* hcp Ca: r2SCAN meta-GGA bulk modulus B0 18 GPa; vs expt.: Ca (Fm-3m): bulk modulus = 17.4 GPa (isothermal, piston-cylinder compression)